Computed values

Q: What does DFT-PBEsol give for LiNbPtCd [F-43m]?
A: The elastic constant C44 is 100.7 GPa, the Poisson's ratio (Hill average) is 0.311, the longitudinal speed of sound in a polycrystal is 4.734 km/s, the transverse speed of sound in a polycrystal is 2.477 km/s and the elastic Debye temperature is 329.9 K.

Task: estimate the r²SCAN+D4 result for B2Se2ClF [Amm2].
Answer: volume 23 Å³ per atom

Task: estimate the DFT-HSE06 result for Rb<sub>2</sub>WOCl<sub>5</sub> [I4mm].
Answer: theoretical band gap 0.0 eV

Task: estimate the DFT-HSE06 result for Tl<sub>2</sub>NiBr<sub>5</sub> [I4mm].
Answer: volume 34 Å³ per atom

Task: estimate the DFT-PBEsol result for Pb3Sn2Se5 [R-3m].
Answer: lowest optical phonon at the zone centre (negative if imaginary) 34.69 cm⁻¹

Q: What does PET-OMAD-S (machine-learned potential) give for Cu<sub>2</sub>Hg<sub>2</sub>Sc<sub>2</sub>TeS<sub>5</sub> [P1] (remark: without LO-TO splitting)?
A: The highest zone-center phonon frequency is 357 cm⁻¹.

Q: What does DFT-HSE06 give for InAl<sub>3</sub>P<sub>3</sub>Bi [P3m1] (at a pressure of 1.5 GPa)?
A: The lowest optical phonon at the zone centre (negative if imaginary) is 39.30 cm⁻¹.

Task: estimate the MACE-MPA-0 (machine-learned potential) result for ordered In<sub>0.75</sub>Al<sub>0.25</sub>P [R3m] (+0.75% shear, axes [11-20] and [0001]).
Answer: energy relative to the unstrained cell 0.119 meV/atom and shear stress 0.203 GPa

Task: estimate the HISS+SOC result for BaSbO<sub>3</sub> [R-3] (-0.75% equibiaxial strain in (11-20)).
Answer: volume 15 Å³ per atom

Q: What does PET-MAD-S 1.6+D3(BJ) (machine-learned potential) give for HfTiSi<sub>2</sub>C<sub>4</sub> [P3m1] (remark: without LO-TO splitting)?
A: The highest zone-center phonon frequency is 856 cm⁻¹.

Q: What does HSE12 give for Ag2AuTlTiSe4 [P-42m] (on the lattice of Ag2AuTlTiS4) (remark: without LO-TO splitting)?
A: The highest zone-center phonon frequency is 333 cm⁻¹.

Q: What does HISS give for ordered CGe<sub>0.5</sub>Si<sub>2.5</sub> [Pmm2]?
A: The volume is 15 Å³ per atom.